Compound; System; Method; Remark; Result
hydroxylated α-cristobalite SiO2(101) (single silanols, 4.9 OH/nm²); "reaction O-AlCl2* + H2O2 → O-AlCl(OOH)* + HCl (co-reactant's ligand exchange; following O-H* + AlCl3 → O-AlCl2* + HCl; the grafted Al is bonded to one O and one OH of the surface), slab area 1.63 nm² per cell"; RPBE//r2SCAN+rVV10; not checked against measurements; "adsorption energy E_ads of the reactant (negative = exothermic) -0.43 eV; E(separated products) − E(separated reactants) 0.25 eV; ΔE_rxn from separated reactants to products still adsorbed on the surface 0.20 eV; desorption energy of the gaseous byproduct 0.06 eV"
hydrogen-terminated germanium (111) with one Ge-H bond per top-layer atom; etch step (*Ge)SiH2(OH) + H2O(g) → *GeH + SiH2(OH)2(g) (H2O breaking the last Si-Ge back bond), supercell cross-section 1.25 nm²; HSE06-D3(BJ)//r2SCAN+rVV10 with a ωB97M-V cluster correction; not checked against measurements; "adsorption energy E_ads before reaction (negative = exothermic) -0.35 eV; E(separated products) − E(separated reactants) -0.64 eV; E(adsorbed products) − E(separated reactants) -0.92 eV; desorption energy E_des of the volatile product 0.28 eV"
β-Si3N4(0001) slab whose surface carries 6.0 F atoms and 6.0 NH species per nm²; "etch step (*N)SiF3 + Cl(g) → *N• + SiClF3(g) (Cl• breaking the last Si-N back bond, from the Si side; once the site has reacted with 2 HF), 1.50 nm^2 surface supercell"; r2SCAN+rVV10; "not checked against measurements; without the halogen atom's spin-orbit coupling"; "E_ads before reaction (negative = bound) -0.61 eV; E_rxn, isolated reactants to isolated products 0.01 eV; reaction energy to the adsorbed products, referenced to the separated reactants, excluding desorption -0.39 eV"
surface-fluorinated α-Al2O3(0001), 15.3 F nm⁻²; ligand transfer F* + CH3COCl → Cl* + CH3COF, which hands Cl to a top Al atom (originally bonded to 3 O and 3 F), 1.37 nm^2 surface supercell; HSE06-D3(BJ)//r2SCAN+rVV10; not checked against measurements; "E_ads before reaction (negative = bound) -0.33 eV; energy of reaction from isolated reactants to desorbed products, with the surface in its most stable structure found 0.79 eV"
Si(111), with one H on each top Si atom; etch step (*Si)3Si(CH3) + HF(g) → (*Si)2SiF(CH3) + *SiH (HF breaking the Si-Si back bond), 1.15 nm² cell; RPBE//r2SCAN+rVV10; not checked against measurements; "adsorption energy E_ads before reaction (negative = exothermic) -0.02 eV; ΔE (separated reactants → product) 0.33 eV"